HSE06 hybrid DFT gives the (112̄0) MnCr₂ surface in P3̄m1 (d_slab = 9.8 Å) a density of electronic states g(E) within roughly 0.2 eV on either side of the Fermi level of 0.778 states/eV per atom.
HSE06+D3(BJ) predicts that a sheet of SnTiS₃Se in Cm (thickness 1 layer) (remark: doubtful) has an electron affinity of 6.2 eV.
DFT (PBEsol) gives HgMg₇S₂Te₆ in Pm a mean Mg–neighbor distance (4 nearest neighbors) of 2.702 Å and a mean Hg–neighbor distance (4 nearest neighbors) of 2.795 Å.
r2SCAN meta-GGA gives Nb₃Ta₈ in C2/m a closest atom–atom distance of 2.823 Å.
DFT-LDA predicts that the (112̄0) Al₄CuNi₂ surface in R3̄m (d_slab = 10.1 Å) has an E_vac − EF of 4.8 eV.
MACE-MPA-0 (machine-learned potential) predicts that silver on the copper site in stannite SnZnCu₂Se₄ (substitution level 1/8) has an energy of substitution of 0.2 eV.
r2SCAN+SOC predicts that bismuth on the antimony site (6-fold site) in Pd₆YSb₄ in P6̄m2 (substitution level 1/12) (remark: doubtful: it includes the strain energy of another functional's geometry) has an energy of substitution of 0.7 eV.
SevenNet-l3i5+D3(BJ) (machine-learned potential) gives the (100) In₅P₃As₂ surface in C2 (d_slab = 14.1 Å) a surface energy γ of 0.9 J/m².
SevenNet-0 (machine-learned potential) predicts that iron on the nickel site in Cu₄Ni₂Ca in I4/mmm (substitution level 1/8) has an energy of substitution of 0.4 eV.
optB88-vdW gives a neutral calcium self-interstitial in Ag₉Ca₂Sr in C2/m (36-atom cell, chemical potentials of the pure elements) (remark: doubtful: it includes the strain energy of another functional's geometry) a formation enthalpy of 2.0 eV.
HSE06 hybrid DFT predicts that the (100) surface of SrMgIn3 in I-4m2 (7.0 Å film) has a calculated Eg of 0.0 eV.
PET-OMAD-S (machine-learned potential) gives AgPdLaMg in R3m a lowest zone-centre optic mode frequency (negative when imaginary) of 79.89 1/cm.
vdW-DF gives the (100) NbVO₄ surface in P4̄2₁m (d_slab = 9.4 Å) an ionization energy of 5.2 eV.
HSE06+D3 gives Te2As2S in R-3m a conduction-band effective mass of 0.11 m_0.
rVV10 gives VS₂ in R3m a magnetization M of 0.3 Bohr magnetons per atom.
DFT (PBEsol) gives Sc₆Mg₂CO in Fm3̄m a density of electronic states g(E) within roughly 0.4 eV on either side of the Fermi level of 0.939 states/eV per atom.